1. graphite (0001), one impact of a neutral 5 eV Ar atom, incident at 45° from the normal, on a line that passes 1.26 Å from C at the top and 0.43 Å from C at the top, slab at 0 K: r2SCAN molecular dynamics (remark: the total energy wasn't well conserved; one trajectory, not a mean) final kinetic energy of the remaining atoms after 229 fs 1.45 eV, potential-energy increase ΔEp in the final frame, at 229 fs 0.46 eV, accumulated damping loss E_damp to the surrounding solid at the last time step (t = 229 fs) 0.52 eV